First-principles data

We ran rVV10 on h-BN (space group P63/mmc) (+1% biaxial strain in the (0001) plane) and found that its strain energy is 5.756 meV/atom and its mean biaxial stress (tension positive) is 9.841 GPa. When Fe3CrO6 (space group R3) (+2% biaxial strain parallel to (0001)) is calculated with GGA-PBE (remark: doubtful), the strain energy is 8.113 meV/atom. We ran PET-OMat-S (machine-learned potential) on Bi2LaLi (space group P4/nmm) (+1.5% [110] uniaxial strain) and found that its strain energy is 1.152 meV/atom and its axial stress under uniaxial loading (tensile positive) is 0.711 GPa. When ZrTaWC3 (space group P-3m1) (-0.8% uniaxial strain along [1-100]) is calculated with PET-MAD-S 1.6 (machine-learned potential), the strain energy is 0.789 meV/atom and the axial stress under uniaxial loading (tensile positive) is -2.745 GPa.